r²SCAN run on AmO₄Sr (Pbcm, #57) finished: m(Am) = 2.88 μB
r²SCAN+rVV10 run on HfS₆U₂ (C2/m, #12) finished: m(U) = 1.89 μB
r²SCAN+U+rVV10 run on Cl₆IMnRb (Cm, #8) finished: m(Mn) = 3.22 μB, m(I) = -0.06 μB
r²SCAN+U+rVV10 run on Tl2LaMnBr8 (P-1) finished: m(Mn) = 4.02 μB